Calculated properties

- Sr2PtPd3 (R-3m), neutral Pd vacancy, 24-atom cell, from the pure elements: r2SCAN+D3(BJ)-ATM formation energy 1.9 eV
- MgPd7Sb2As2 (C2/m): HISS density of states within about 0.4 eV of the Fermi level 0.351 states/eV per atom
- Hf3Ta2Ga3 (P-31m), V_Hf (q = 0), supercell size: 48 atoms: r2SCAN mean outward shift of the defect site's first shell of neighbours -0.013 Å, largest shift of a host atom 0.136 Å
- ScPd4Au3 (I4/mmm): r2SCAN volume 16 Å³/atom
- TiAl3N4 (I4/mmm): MEAM (force field) volume 9 Å³/atom
- La5YO9 (P31m), Ca_La (7-fold site), on 1 of 10 sublattice sites: r2SCAN lattice constant a 6.728 Å, lattice constant c 6.039 Å, mean distance from the doped site to its 7 nearest neighbours 2.546 Å, change in volume per atom -0.776 %
- NbV2C2(11-20) (R-3m), film thickness 7.5 Å: HSE06 density of states within about 0.2 eV of the Fermi level 0.249 states/eV per atom, spin polarisation near the Fermi level 5.54 %, largest spin moment on one atom 1.081 μB
- ScTiAg4 (P4/mmm): PBEsol+DMFT largest lasting moment of a d shell in the paramagnet 0.589 μB, largest instantaneous moment of a d shell 1.769 μB, mass enhancement of the quasiparticles 1.611
- h-yttrium indate: MS0 (remark: doubtful: it includes the strain energy of another functional's geometry) formation energy -2.8 eV/atom
- ZrTiTa12W2 (Fm-3): PBEsol+DMFT largest lasting moment of a d shell in the paramagnet 0.106 μB, largest instantaneous moment of a d shell 1.586 μB, mass enhancement of the quasiparticles 1.011
- CdHgS2 (I-42d), (110) surface, 6.2 Å film: TASK electron affinity 3.6 eV
- BaMg2FeH8(10-10) (P-3m1), film thickness 3.9 Å: r2SCAN ionization energy 3.8 eV
- BaLaF5 (P4/mmm): PBEsol volume 15 Å³/atom
- Al11InSb12 (Cm): PET-OMAD-S (machine-learned potential) (remark: doubtful: it relaxed to a cell whose proportions differ from the given one's by over 8%) shear modulus (Hill average) 23.22 GPa, Young's modulus (Hill average) 61.15 GPa, highest zone-centre vibration of the computed cell 241.1 cm⁻¹, energy of mixing from InSb and AlSb in the Cmcm structure 6.351 meV/atom, Poisson's ratio (Hill average) 0.317, longitudinal speed of sound in a polycrystal 3.918 km/s
- delta′-Ti2N (I41/amd), Nb substituting for Ti, 12.5% Nb: MS1 density of states within about 0.4 eV of the Fermi level 0.497 states/eV per atom
- Ag5In4 (P-1): HSE06 calculated band gap 0.0 eV
- InGeI3(110) (Cmcm), film thickness 16.5 Å: MACE-MPA-0 (machine-learned potential) surface energy 0.1 J/m2
- MgZrPdZn(110) (F-43m), film thickness 18.3 Å: WC density of states within about 0.2 eV of the Fermi level 0.547 states/eV per atom
- La4GeBiTe2 (P2/m), Sb substituting for Bi, 1 in 4: mBEEF (remark: doubtful: it includes the strain energy of another functional's geometry) substitution energy -0.5 eV
- Ga2Se2Te (I41md): GW (G0W0@r2SCAN) calculated widest gap near the Fermi level 2.961 eV, calculated gap between filled and empty levels 2.961 eV
- Mn5Co(10-10) (P-62m), film thickness 7.4 Å: PBEsol (remark: doubtful) net magnetic moment 0.9 μB/atom
- Ga4NPAs2 (Pmm2): PBEsol (remark: doubtful: the average over energy may be far from the value at the Fermi level itself, and can even change the other way) density of states within about 0.4 eV of the Fermi level 0.040 states/eV per atom
- VRh3 (P63/mmc), (0001) surface, 12.8 Å film: HSE06 density of states within about 0.2 eV of the Fermi level 0.748 states/eV per atom
- Mg5PdAl (P4/mmm): r2SCAN lattice constant a 4.518 Å, lattice constant c 6.979 Å
- CrPO5, 2D sheet: r2SCAN electron affinity 5.7 eV
- Ti3Ir2Ge3 (P-62m), Ga_Ge, on 1 of 9 sublattice sites: HSE12s density of states within about 0.4 eV of the Fermi level 0.473 states/eV per atom
- CrSbS3 (chromium antimony trisulfide) (Pnma), (001) slab, film thickness 12.5 Å: HSE06 ionization energy 5.8 eV
- Mn2Pd4SnSb (R-3m), Bi_Sb, on 1 of 4 sublattice sites: PET-OMat-S (machine-learned potential) substitution energy 0.6 eV
- Ti6CuGa2 (P-62m): r2SCAN lattice constant a 7.291 Å, lattice constant c 3.142 Å
- Fr3Ag3Sb2 (R-3m): PBEsol elastic constant C33 35.51 GPa, elastic constant C44 7.53 GPa, Poisson's ratio (Hill average) 0.343, longitudinal speed of sound in a polycrystal 1.954 km/s, transverse speed of sound in a polycrystal 0.955 km/s, elastic Debye temperature 95.80 K
- Zr5AlSb3 (P63/mcm), Si_Al, on 1 of 4 sublattice sites: r2SCAN+SOC density of states within about 0.4 eV of the Fermi level 0.422 states/eV per atom
- MoGeSi (P4/nmm): r2SCAN lattice constant a 3.421 Å, lattice constant c 7.685 Å